PBEsol+D3(BJ)+SOC gives RbCsMgBrCl3 (I4mm) (+2% biaxial strain in the (001) plane) (remark: without LO-TO splitting) a highest Γ-point phonon frequency of 280 1/cm.

GFN1-xTB (tight binding) gives W2TiS5Te (Cm) a Voigt–Reuss–Hill shear modulus of 44.02 GPa, an E_VRH of 109.3 GPa and a polycrystalline Poisson's ratio ν (Hill average) of 0.242.

DFT-PBEsol gives Sc3As2S (Immm) (-2% equibiaxial strain in (100)) an E(ε) − E(0) of 9.859 meV atom⁻¹ and an average in-plane stress (tensile positive) of -4.309 GPa.

EAM (force field) gives Pt2AgAu (P2/m) (+1% equibiaxial strain in (001)) an E(ε) − E(0) of 2.465 meV atom⁻¹ and an average in-plane stress (tensile positive) of 2.467 GPa.

vdW-DF-cx predicts that CdYAsSe (R3m) has a CBM effective mass of 0.16 m₀.

DFT-PBEsol gives Rh2Sb (P63/mmc) a c-axis resistivity scaling figure of merit (ρ0λ) of 12.23 10⁻¹⁶ Ω m².

r²SCAN+rVV10 gives Ta2Sn2S7Se (P3m1) a ΔHf of -0.85 eV atom⁻¹.

DFT-PBEsol predicts that MgLu2HfO6 (R3) has a CBM effective mass of 0.42 m₀.

DFT-r2SCAN gives CuSnBi (F-43m) a lowest q = 0 optical phonon frequency ν_opt (minus sign if imaginary) of 73.11 1/cm.

DFT-HSE06 gives TaPt2 (Cmcm) (under +4.5% shear between [001] and [100]) a D(E) averaged from about 0.2 eV below to about 0.2 eV above EF of 0.280 states/eV per atom, an E(ε) − E(0) of 11.34 meV atom⁻¹ and a shear stress of 4.936 GPa.

DFT-r2SCAN gives BaMg2Cu2 (I4/mmm) (uniaxial strain ∥ [001]: -0.75%) a lattice parameter a of 4.412 Å, a unit-cell edge length c of 12.09 Å, a ρ_calc of 4.416 g/cm^3, an average nearest-neighbor distance of 2.838 Å, a min. Ba–1NN distance of 3.381 Å and a maximum first-shell Ba–neighbour separation r_max of 3.742 Å.

DFT (LDA) gives GaAl6Sb7 (I-4m2) a calculated minimum direct band gap of 0.864 eV.

SevenNet-0 (machine-learned potential) predicts that Ag2Ga2SSe3 (C2) (+1.6% biaxial strain in the (001) plane) has a volume per atom of 25.2 Å^3/atom.

PET-OMat-S (machine-learned potential) predicts that Hf2ZrTa3Fe6 (Cmmm) has a volume per atom of 15.0 Å^3/atom.

r²SCAN-L gives WTiSe3Te (P3m1) (-3% biaxial strain in the (0001) plane) a D(E) averaged from about 0.4 eV below to about 0.4 eV above EF of 0.444 states/eV per atom.

DFT-r2SCAN gives Na2LaAgI6 (P-3m1) a volume per atom of 58.2 Å^3/atom.

DFT-r2SCAN gives Ir3Zn (Pmmm) a ρ(300 K) of 14.8 μΩ·cm.

DFT-r2SCAN gives Cd6S4SeTe (P3m1) (remark: doubtful: the gap is so narrow that the bands may be inverted) a hole effective mass (harmonic mean over directions) of 0.281 m₀.

DFT-PBEsol predicts that Ti5SnIn2O2 (I4/mmm) (remark: doubtful: the cell and its end members may not have kept one structure) has an energy of mixing ΔE_mix (reference states: Ti3InO and Sn3InO, both in space group Pm-3m) of 5.189 meV atom⁻¹.

PET-OMat-S (machine-learned potential) predicts that Y2MoNbSi2 (P-4m2) has an elastic constant C11 of 116.3 GPa, an elastic constant C12 of 130.9 GPa, an elastic constant C13 of 61.56 GPa, an elastic constant C33 of 167.8 GPa and an elastic constant C44 of 62.60 GPa.

DFT-HSE06 predicts that Ba2LaNbO6 (C2/m) has a calculated energy band gap of 4.62 eV.

DFT-PBEsol gives PdP2 (C2/c) (uniaxial strain ∥ [001]: -2.4%) a volume per atom of 16.3 Å^3/atom.

DFT-r2SCAN predicts that wurtzite BeO (P63mc) (+1% uniaxial strain along [1-100]) (remark: without LO-TO splitting) has a highest Γ-point phonon frequency of 892 1/cm. Measurements on unstrained BeO (bromellite, P63mc) find a highest zone-centre phonon of 1097 cm⁻¹ (Raman).

DFT-r2SCAN predicts that FeIr7 (Fm-3m) (under 10 GPa) (remark: not the ground state) has a lattice parameter a of 7.595 Å, a ρ_calc of 21.25 g/cm^3, an average nearest-neighbor distance of 2.685 Å, a min. Ir–1NN distance of 2.685 Å, a maximum first-shell Ir–neighbour separation r_max of 2.685 Å and a relative volume change of -2.683 %.